First-principles data

Calculations on the vacancy-vacancy pair (V_O–V_Ge) in alpha-quartz germanium dioxide (No. 152) (charge -2, atom: Ge with 5 O at 1.81 to 1.93 Å, 2.2 Å from the defect) with r²SCAN ΔSCF (remark: such values missed their lab check) yield a final-state (screening) part of the Ge 2p shift (relative to the perfect crystal) of -0.16 eV.